DFT results

formula, space group, functional, calculated energy gap [eV]
BaCoGe2Ir, "I-4m2, tetragonal", HSE06, 0.00